NiPtTaTe2(001) surface [Pnma], no spin | r2SCAN+rVV10 | specific surface energy: 0.21 J/m2
Ca2HfRuO6 [Cc], (22-1) surface | DFT-r2SCAN | specific surface energy: 1.40 J/m2
CdPo [Pnnm], (010) surface | DFT-r2SCAN | specific surface energy: 0.13 J/m2
Heusler Pd2MnIn(111) surface | DFT-r2SCAN | specific surface energy: 1.40 J/m2